Calculated properties

According to r²SCAN+rVV10, ZnGa2GeP4 [No. 82] has a calculated band gap of 1.22 eV. According to DFT-r2SCAN, Ba3Ta4O12 [P4/mmm] has a bulk modulus B0 of 200 GPa. At the r²SCAN+rVV10 level, the lithium bismuth telluride LiBi2Te4 [No. 166] shows a bulk modulus B0 of 34 GPa. According to DFT-r2SCAN, the manganese iron germanide MnFe6Ge6 [No. 191] has a total magnetic moment per atom of 1.32 μB/atom.